Calculated properties

* a-InGaZnO (In:Ga:Zn = 2:3:1), O atom (bonded to 3 In and 1 Zn; 3.98 Å from the defect) at interstitial H (charge +1; as a hydroxyl; nearest metals Ga at 2.4 Å, In at 2.5 Å, Ga at 2.5 Å, Ga at 2.8 Å and Ga at 3.0 Å): r2SCAN (remark: not checked against measurements; a learned potential made the glass; includes a lasting rearrangement of the glass; without the cell's charged background, about 0.2 eV higher per unit of positive charge; with the core hole its sign may differ) ΔE_B(O 1s, initial state) with respect to the pristine-film O average 0.00 eV, initial-state ΔBE(O 1s) vs. the same atom without the defect 0.00 eV
* a-InGaO (In:Ga = 1:5), O atom (bonded to 1 In and 2 Ga; 2.21 Å from the defect) (the higher in shift of 2 such) at an O vacancy (charge +2; the missing O was bonded to 3 Ga; nearest metals Ga at 1.8 Å, Ga at 1.9 Å, Ga at 3.3 Å, Ga at 3.5 Å and Ga at 3.6 Å): r2SCAN (remark: not checked against measurements; a learned potential made the glass; includes a lasting rearrangement of the glass; without the cell's charged background, about 0.2 eV higher per unit of positive charge; with the core hole its sign may differ) ΔE_B(O 1s, initial state) with respect to the pristine-film O average 0.17 eV, initial-state ΔBE(O 1s) vs. the same atom without the defect 0.22 eV
* Ga2O3 (amorphous), O atom (bonded to 3 Ga; 3.63 Å from the defect) at interstitial H (charge -1; as a hydroxyl; nearest metals Ga at 2.3 Å, Ga at 2.3 Å, Ga at 2.4 Å, Ga at 2.5 Å and Ga at 2.9 Å): r2SCAN (remark: not checked against measurements; a learned potential made the glass; metals trap two of the electrons; includes a lasting rearrangement of the glass; without the cell's charged background, about 0.2 eV higher per unit of positive charge; with the core hole its sign may differ) ΔE_B(O 1s, initial state) with respect to the pristine-film O average 0.24 eV, initial-state ΔBE(O 1s) vs. the same atom without the defect 0.09 eV
* a-InZnO (In:Zn = 5:1), O atom (bonded to 4 In; 3.45 Å from the defect) at an O vacancy (charge +2; the missing O was bonded to 1 In and 2 Zn; nearest metals In at 2.2 Å, Zn at 2.3 Å, Zn at 2.5 Å, In at 3.2 Å and In at 3.7 Å): r2SCAN (remark: not checked against measurements; a learned potential made the glass; without the cell's charged background, about 0.2 eV higher per unit of positive charge; with the core hole its sign may differ) ΔE_B(O 1s, initial state) with respect to the pristine-film O average 0.52 eV, initial-state ΔBE(O 1s) vs. the same atom without the defect 0.41 eV
* amorphous In-Ga oxide (In:Ga = 1:2), O atom (bonded to 2 In and 2 Ga; 3.49 Å from the defect) at interstitial H (charge +1; as a hydroxyl; nearest metals Ga at 2.6 Å, Ga at 2.6 Å, Ga at 2.7 Å, Ga at 3.1 Å and In at 3.3 Å): r2SCAN (remark: not checked against measurements; a learned potential made the glass; includes a lasting rearrangement of the glass; without the cell's charged background, about 0.2 eV higher per unit of positive charge; with the core hole its sign may differ) ΔE_B(O 1s, initial state) with respect to the pristine-film O average 0.10 eV, initial-state ΔBE(O 1s) vs. the same atom without the defect 0.30 eV
* a-GaZnO (Ga:Zn = 5:1), O atom (bonded to 3 Ga and 1 Zn; 3.99 Å from the defect) at an O vacancy holding one H (charge +1; as H on metal; the missing O was bonded to 3 Ga; nearest metals Ga at 1.7 Å, Ga at 2.7 Å, Ga at 2.8 Å, Ga at 3.1 Å and Ga at 3.4 Å): r2SCAN (remark: not checked against measurements; a learned potential made the glass; without the cell's charged background, about 0.2 eV higher per unit of positive charge; with the core hole its sign may differ) ΔE_B(O 1s, initial state) with respect to the pristine-film O average 0.31 eV, initial-state ΔBE(O 1s) vs. the same atom without the defect 0.20 eV
* amorphous In-Zn oxide (In:Zn = 1:5), O atom (bonded to 1 In and 3 Zn; 2.64 Å from the defect) at an O vacancy (charge 0; the missing O was bonded to 1 In and 3 Zn; nearest metals Zn at 1.3 Å, Zn at 1.5 Å, Zn at 2.1 Å, In at 2.6 Å and In at 3.4 Å): r2SCAN (remark: not checked against measurements; a learned potential made the glass; includes a lasting rearrangement of the glass; with the core hole its sign may differ) ΔE_B(O 1s, initial state) with respect to the pristine-film O average 0.71 eV, initial-state ΔBE(O 1s) vs. the same atom without the defect 0.30 eV
* amorphous In-Zn oxide (In:Zn = 2:1), O atom (bonded to 1 In and 3 Zn; 3.42 Å from the defect) at an O vacancy holding one H (charge +1; as H on metal; the missing O was bonded to 3 In; nearest metals In at 1.7 Å, In at 2.0 Å, In at 3.3 Å, Zn at 3.5 Å and In at 3.6 Å): r2SCAN (remark: not checked against measurements; a learned potential made the glass; includes a lasting rearrangement of the glass; without the cell's charged background, about 0.2 eV higher per unit of positive charge; with the core hole its sign may differ) ΔE_B(O 1s, initial state) with respect to the pristine-film O average 0.40 eV, initial-state ΔBE(O 1s) vs. the same atom without the defect -0.04 eV
* amorphous In-Ga-Zn oxide (In:Ga:Zn = 2:1:1), O atom (bonded to 2 In and 2 Zn; 2.74 Å from the defect) at an O vacancy with one H 2.9 Å away (charge -1; as H on metal; the missing O was bonded to 2 In, 1 Ga and 1 Zn; the metals nearest to the vacant site are Ga at 1.6 Å, In at 1.9 Å, Zn at 2.3 Å, In at 2.3 Å and Zn at 3.0 Å): r2SCAN (remark: not checked against measurements; a learned potential made the glass; it may ionize in a larger cell; metals trap two of the electrons, and in HSE06 such forms are almost never as stable as charge +1; without the cell's charged background, about 0.2 eV higher per unit of positive charge; with the core hole its sign may differ) ΔE_B(O 1s, initial state) with respect to the pristine-film O average -0.48 eV, initial-state ΔBE(O 1s) vs. the same atom without the defect 0.17 eV
* amorphous InGaZnO4 of low density (4.75 g/cm³), O atom (bonded to 1 In, 1 Ga and 2 Zn; 2.62 Å from the defect) at an O vacancy holding two H (charge 0; as two H on metals; the missing O was bonded to 2 In, 1 Ga and 1 Zn; nearest metals In at 2.0 Å, Ga at 2.3 Å, Zn at 2.6 Å, In at 2.6 Å and Zn at 3.5 Å): r2SCAN (remark: not checked against measurements; a learned potential made the glass; includes a lasting rearrangement of the glass; with the core hole its sign may differ) ΔE_B(O 1s, initial state) with respect to the pristine-film O average 0.65 eV, initial-state ΔBE(O 1s) vs. the same atom without the defect 0.34 eV
* amorphous In-Ga-Zn oxide (In:Ga:Zn = 3:2:1), O atom (neighbours Ga at 1.84 Å (which has 4 O), Ga at 1.86 Å (4 O), Zn at 2.13 Å (4 O), In at 2.62 Å (6 O)), defect-free, quenched sample 3: r2SCAN (remark: not checked against measurements; a learned potential made the glass) ΔE_B(O 1s, initial state) with respect to the pristine-film O average 0.43 eV
* amorphous In-Ga-Zn oxide (In:Ga:Zn = 4:1:1), O atom (bonded to 3 In and 1 Ga; 2.61 Å from the defect) at interstitial H (charge +1; as a hydroxyl; nearest metals Zn at 2.4 Å, Zn at 2.5 Å, In at 2.6 Å, Ga at 2.6 Å and Ga at 2.8 Å): r2SCAN (remark: not checked against measurements; a learned potential made the glass; without the cell's charged background, about 0.2 eV higher per unit of positive charge; with the core hole its sign may differ) ΔE_B(O 1s, initial state) with respect to the pristine-film O average 0.58 eV, initial-state ΔBE(O 1s) vs. the same atom without the defect 0.09 eV
* a-InZnO (In:Zn = 1:2), O atom (bonded to 1 In and 2 Zn; 3.83 Å from the defect) at interstitial H (charge +1; as a hydroxyl; nearest metals Zn at 2.5 Å, Zn at 2.5 Å, Zn at 2.7 Å, Zn at 2.7 Å and In at 2.8 Å): r2SCAN (remark: not checked against measurements; a learned potential made the glass; without the cell's charged background, about 0.2 eV higher per unit of positive charge; with the core hole its sign may differ) ΔE_B(O 1s, initial state) with respect to the pristine-film O average -0.23 eV, initial-state ΔBE(O 1s) vs. the same atom without the defect 0.07 eV
* a-InGaZnO (In:Ga:Zn = 2:1:3), O atom (bonded to 1 In, 1 Ga and 1 Zn; 2.68 Å from the defect) at interstitial H (charge +1; as a hydroxyl; nearest metals Zn at 2.3 Å, Ga at 2.5 Å, Ga at 2.6 Å, In at 2.6 Å and In at 2.9 Å): r2SCAN (remark: not checked against measurements; a learned potential made the glass; without the cell's charged background, about 0.2 eV higher per unit of positive charge; with the core hole its sign may differ) ΔE_B(O 1s, initial state) with respect to the pristine-film O average 0.00 eV, initial-state ΔBE(O 1s) vs. the same atom without the defect 0.09 eV
* a-InGaZnO (In:Ga:Zn = 4:2:3), O atom (bonded to 3 In and 1 Ga; 2.70 Å from the defect) at an O vacancy holding one H (charge -1; as H on metal; the missing O was bonded to 2 In and 1 Ga; nearest metals In at 1.8 Å, In at 1.8 Å, Ga at 2.1 Å, In at 3.1 Å and Ga at 3.2 Å): r2SCAN (remark: not checked against measurements; a learned potential made the glass; it may ionize in a larger cell; metals trap two of the electrons, and in HSE06 such forms are almost never as stable as charge +1; without the cell's charged background, about 0.2 eV higher per unit of positive charge; with the core hole its sign may differ) ΔE_B(O 1s, initial state) with respect to the pristine-film O average 0.38 eV, initial-state ΔBE(O 1s) vs. the same atom without the defect -0.04 eV
* a-GaZnO (Ga:Zn = 1:1), O atom (bonded to 1 Ga and 3 Zn; 2.82 Å from the defect) at an O vacancy holding one H (charge +1; as H on metal; the missing O was bonded to 2 Ga and 1 Zn; nearest metals Ga at 1.5 Å, Ga at 2.1 Å, Zn at 2.3 Å, Ga at 3.3 Å and Ga at 3.4 Å): r2SCAN (remark: not checked against measurements; a learned potential made the glass; without the cell's charged background, about 0.2 eV higher per unit of positive charge; with the core hole its sign may differ) ΔE_B(O 1s, initial state) with respect to the pristine-film O average 0.07 eV, initial-state ΔBE(O 1s) vs. the same atom without the defect 0.06 eV